{"formula": "hexagonal CaLiBi", "sg": "No. 194", "xc": "AM05", "heat of formation [eV/atom]": -0.78}
{"formula": "antiperovskite Sr₃SnO", "sg": "No. 221", "xc": "vdW-DF2", "polycrystalline shear modulus in the Voigt-Reuss-Hill approximation [GPa]": 33.02, "E_VRH [GPa]": 78.76, "c11 [GPa]": 82.39, "c12 [GPa]": 22.88, "c44 [GPa]": 35.39, "Poisson's ratio νH in the Hill approximation": 0.193}
{"formula": "In5N2Sb3", "sg": "Imm2", "case": "+0.8% uniaxial strain along [010]", "xc": "r2SCAN", "distance from nitrogen to the furthest atom in its first coordination sphere [angstrom]": 2.252, "average transverse strain [%]": -0.315}
{"formula": "trigonal Fe₂Si", "sg": "No. 164", "case": "[0001] axis strained uniaxially by +1.6%", "xc": "PBEsol", "calculated electronic band gap [eV]": 0.00}
{"formula": "NiCo3", "sg": "P4/nmm", "xc": "WC", "D(E) averaged from about 0.2 eV below to about 0.2 eV above EF [states/eV per atom]": 1.096, "DOS spin polarization near EF [%]": -71.22, "largest single-site spin moment (m_max) [μB]": 1.668}
{"formula": "rhombohedral CGe₁₁Si₂", "sg": "No. 160", "xc": "PBEsol", "D(E) averaged from about 0.4 eV below to about 0.4 eV above EF [states/eV per atom]": 0.077}
{"formula": "tetragonal Rb₂CsNbO₄", "sg": "No. 121", "xc": "SevenNet-0+D3(BJ) (machine-learned potential)", "remark": "without LO-TO splitting", "maximum zone-center phonon frequency (no LO-TO splitting) [cm⁻¹]": 782}
{"formula": "kotulskite (PdTe)", "case": "shear strain of +3.38% between the [0001] and [1-100] directions", "xc": "mBEEF", "D(E) averaged from about 0.2 eV below to about 0.2 eV above EF [states/eV per atom]": 0.497, "avg. Fermi velocity vF [10⁵ m/s]": 6.043}
{"formula": "monoclinic AuBiO₂", "sg": "No. 11", "xc": "PBEsol+U+D3", "me* [m₀]": 0.26}
{"formula": "tetragonal In₄Al₂Sb₃As₃", "sg": "No. 115", "case": "ε_biax = +2.4% in the (001) plane, all other strains zero", "xc": "M08-HX", "remark": "doubtful", "imaginary part of the refractive index at 589 nm": 0.000}
{"formula": "A15 Mo₃Ge", "xc": "rev-vdW-DF2", "heat of formation [eV/atom]": -0.15, "expt.": "formation enthalpy = -21 kJ/mol"}
{"formula": "orthorhombic PtPdAgIn", "sg": "No. 47", "xc": "PET-OMAD-S (machine-learned potential)", "heat of formation [eV/atom]": -0.35}
{"formula": "Zn2SiO4-V", "sg": "Imma", "case": "-1.2% biaxial strain in the (100) plane", "xc": "rigid-ion Morse (force field)", "strain-induced change in total energy [meV per atom]": 3.135, "average in-plane stress (σxx + σyy)/2 (tensile > 0) [GPa]": -4.469}
{"formula": "Co3IrN", "sg": "Pm-3m", "xc": "PBEsol", "D(E) averaged from about 0.2 eV below to about 0.2 eV above EF [states/eV per atom]": 1.363, "DOS spin polarization near EF [%]": -45.47, "largest single-site spin moment (m_max) [μB]": 1.344}
{"formula": "La2Au3Al4Ge", "sg": "P-4m2", "xc": "HSE06", "heat of formation [eV/atom]": -0.79}
{"formula": "cubic CuSn₃", "sg": "No. 221", "xc": "PBEsol", "calculated electronic band gap [eV]": 0.00}
{"formula": "rhombohedral Zr₅Si₂C₃", "sg": "No. 166", "xc": "PET-MAD-S 1.6 (machine-learned potential)", "minimum optical phonon frequency ω_min at the Γ point (imaginary modes negative) [cm⁻¹]": 71.10}
{"formula": "orthorhombic Zr₂ZnAl", "sg": "No. 47", "xc": "GAM", "bulk modulus B [GPa]": 108}
{"formula": "triclinic Pd₃P₂O₈", "sg": "No. 2", "xc": "PBEsol", "heat of formation [eV/atom]": -1.33}
{"formula": "Nb3Ru4Cu", "sg": "I4/mmm", "xc": "r2SCAN", "remark": "doubtful: it includes the strain energy of another functional's geometry", "heat of formation [eV/atom]": -0.28}
{"formula": "tetragonal ZrTi₂N₃", "sg": "No. 139", "case": "[110] axis strained uniaxially by -2.25%", "xc": "BLYP", "volume [Å3/atom]": 10.9}
{"formula": "YCrFeCoC", "sg": "Pmmm", "case": "-4.5% biaxial strain in the (001) plane, other dimensions held", "xc": "HISS", "D(E) averaged from about 0.2 eV below to about 0.2 eV above EF [states/eV per atom]": 0.287, "DOS spin polarization near EF [%]": -37.78, "largest single-site spin moment (m_max) [μB]": 2.518}
{"formula": "trigonal NaSrRhF₆", "sg": "No. 149", "case": "biaxially strained by +1.6% in the (0001) plane", "xc": "PBEsol", "strain-induced change in total energy [meV per atom]": 1.398, "average in-plane stress (σxx + σyy)/2 (tensile > 0) [GPa]": 0.948}
{"formula": "Y6IrO12", "sg": "R-3", "xc": "PBEsol", "volume [Å3/atom]": 13.3}
{"formula": "BaCaCuZn4Ge3", "sg": "P-4m2", "case": "-1.5% biaxial strain in the (001) plane", "xc": "PBEsol", "volume [Å3/atom]": 18.9}
{"formula": "LiHg2GaSe4", "sg": "I-4", "xc": "PBEsol", "minimum optical phonon frequency ω_min at the Γ point (imaginary modes negative) [cm⁻¹]": 28.51}
{"formula": "monoclinic Y₄CoPtPd", "sg": "No. 10", "xc": "HSEsol+SOC", "volume [Å3/atom]": 22.0}
{"formula": "TiNi3", "sg": "Pmmn", "xc": "TPSS", "remark": "doubtful: it includes the strain energy of another functional's geometry", "heat of formation [eV/atom]": -0.44, "expt.": "TiNi3 (P63/mmc): formation enthalpy = -0.3635 eV/atom"}
{"formula": "tetragonal Hg₄Se₂STe", "sg": "No. 121", "xc": "HSE06", "calculated electronic band gap [eV]": 0.00}
{"formula": "orthorhombic ScB₃N₄", "sg": "No. 38", "case": "Imm2-ordered", "xc": "SCAN", "volume [Å3/atom]": 8.1}
{"formula": "cubic Ti₂Ir₆B", "sg": "No. 225", "xc": "PET-OMat-S (machine-learned potential)", "remark": "without LO-TO splitting", "maximum zone-center phonon frequency (no LO-TO splitting) [cm⁻¹]": 716}
{"formula": "cubic LiNbIrAl", "sg": "No. 216", "xc": "PET-OMAD-S (machine-learned potential)", "polycrystalline shear modulus in the Voigt-Reuss-Hill approximation [GPa]": 76.57, "E_VRH [GPa]": 198.5, "c11 [GPa]": 221.2, "c12 [GPa]": 132.9, "c44 [GPa]": 110.7, "Poisson's ratio νH in the Hill approximation": 0.296}